Simulation summary

compound & space group & functional & theoretical Eg [eV] \\
\hline
Pb4Se3Te & Cmmm & r2SCAN meta-GGA & 0.53 \\